{"compound": "Ba2ZnTeO6", "space_group": "Fm-3m", "method": "an optimally tuned hybrid (PBE-based)", "tuned percentage of short-range HF exchange [%]": 24.4, "spread Ω of the Wannier function used in the optimal tuning [Å²]": 1.33}
{"compound": "SrZnSnSe4 (strontium zinc tin selenide)", "space_group": "#40", "method": "an optimally tuned hybrid (PBE-based)", "tuned percentage of short-range HF exchange [%]": 34.0, "spread Ω of the Wannier function used in the optimal tuning [Å²]": 2.43}
{"compound": "CsMoO3(IO3)", "space_group": "#33", "method": "an optimally tuned hybrid (PBE-based)", "tuned percentage of short-range HF exchange [%]": 26.2, "spread Ω of the Wannier function used in the optimal tuning [Å²]": 0.92}
{"compound": "LiGaSi2O6 clinopyroxene", "space_group": "#15", "method": "an optimally tuned hybrid (PBE-based)", "tuned percentage of short-range HF exchange [%]": 34.3, "spread Ω of the Wannier function used in the optimal tuning [Å²]": 0.89}
{"compound": "TlSe-type TlInSe2", "method": "an optimally tuned hybrid (PBE-based)", "tuned percentage of short-range HF exchange [%]": 26.3, "spread Ω of the Wannier function used in the optimal tuning [Å²]": 3.32}
{"compound": "K2Pd(OH)6", "space_group": "#148", "method": "an optimally tuned hybrid (PBE-based)", "tuned percentage of short-range HF exchange [%]": 28.0, "spread Ω of the Wannier function used in the optimal tuning [Å²]": 1.46}
{"compound": "Cs2AgSbCl6 double perovskite", "method": "an optimally tuned hybrid (PBE-based)", "tuned percentage of short-range HF exchange [%]": 39.3, "spread Ω of the Wannier function used in the optimal tuning [Å²]": 1.59}
{"compound": "In2Ga4O9 (indium gallium oxide)", "space_group": "#193", "method": "an optimally tuned hybrid (PBE-based)", "tuned percentage of short-range HF exchange [%]": 27.2, "spread Ω of the Wannier function used in the optimal tuning [Å²]": 0.99}
{"compound": "K3Au3P2 (potassium gold phosphide)", "space_group": "#166", "method": "an optimally tuned hybrid (PBE-based)", "tuned percentage of short-range HF exchange [%]": 20.0, "spread Ω of the Wannier function used in the optimal tuning [Å²]": 3.72}
{"compound": "Rb2Hg3Sn2F12 (rubidium mercury tin fluoride)", "space_group": "#12", "method": "an optimally tuned hybrid (PBE-based)", "tuned percentage of short-range HF exchange [%]": 41.8, "spread Ω of the Wannier function used in the optimal tuning [Å²]": 6.08}
{"compound": "PbTiF6 (lead titanium fluoride)", "space_group": "#216", "method": "an optimally tuned hybrid (PBE-based)", "tuned percentage of short-range HF exchange [%]": 38.5, "spread Ω of the Wannier function used in the optimal tuning [Å²]": 0.61}
{"compound": "Rb3TeF", "space_group": "#221", "method": "an optimally tuned hybrid (PBE-based)", "tuned percentage of short-range HF exchange [%]": 41.5, "spread Ω of the Wannier function used in the optimal tuning [Å²]": 3.48}
{"compound": "RbLiWO4 (rubidium lithium tungsten oxide)", "space_group": "#82", "method": "an optimally tuned hybrid (PBE-based)", "tuned percentage of short-range HF exchange [%]": 31.0, "spread Ω of the Wannier function used in the optimal tuning [Å²]": 3.12}
{"compound": "TlGaSn2Se6", "space_group": "P1", "method": "an optimally tuned hybrid (PBE-based)", "tuned percentage of short-range HF exchange [%]": 29.7, "spread Ω of the Wannier function used in the optimal tuning [Å²]": 3.33}
{"compound": "CsKSnF4", "space_group": "Pnma", "method": "an optimally tuned hybrid (PBE-based)", "tuned percentage of short-range HF exchange [%]": 43.1, "spread Ω of the Wannier function used in the optimal tuning [Å²]": 4.76}
{"compound": "Nb2O3BrCl3", "space_group": "#33", "method": "an optimally tuned hybrid (PBE-based)", "tuned percentage of short-range HF exchange [%]": 45.4, "spread Ω of the Wannier function used in the optimal tuning [Å²]": 1.70}
{"compound": "LiBiO2", "space_group": "Ibam", "method": "an optimally tuned hybrid (PBE-based)", "tuned percentage of short-range HF exchange [%]": 27.8, "spread Ω of the Wannier function used in the optimal tuning [Å²]": 1.02}
{"compound": "Li2LuSbS4", "space_group": "C2", "method": "an optimally tuned hybrid (PBE-based)", "tuned percentage of short-range HF exchange [%]": 29.0, "spread Ω of the Wannier function used in the optimal tuning [Å²]": 2.09}
{"compound": "Li3BeTeCl3", "space_group": "#160", "method": "an optimally tuned hybrid (PBE-based)", "tuned percentage of short-range HF exchange [%]": 45.3, "spread Ω of the Wannier function used in the optimal tuning [Å²]": 4.81}
{"compound": "Rb4BaAs2Se", "space_group": "#140", "method": "an optimally tuned hybrid (PBE-based)", "tuned percentage of short-range HF exchange [%]": 27.5, "spread Ω of the Wannier function used in the optimal tuning [Å²]": 3.68}
{"compound": "Li2GeWO6", "space_group": "#146", "method": "an optimally tuned hybrid (PBE-based)", "tuned percentage of short-range HF exchange [%]": 26.2, "spread Ω of the Wannier function used in the optimal tuning [Å²]": 1.03}
{"compound": "scheelite-type LuAsO4", "method": "an optimally tuned hybrid (PBE-based)", "tuned percentage of short-range HF exchange [%]": 29.2, "spread Ω of the Wannier function used in the optimal tuning [Å²]": 0.90}
{"compound": "TlI3 (thallium iodide)", "space_group": "#12", "method": "an optimally tuned hybrid (PBE-based)", "tuned percentage of short-range HF exchange [%]": 37.4, "spread Ω of the Wannier function used in the optimal tuning [Å²]": 2.59}
{"compound": "chalcopyrite CdSiAs2", "method": "an optimally tuned hybrid (PBE-based)", "tuned percentage of short-range HF exchange [%]": 25.3, "spread Ω of the Wannier function used in the optimal tuning [Å²]": 3.58}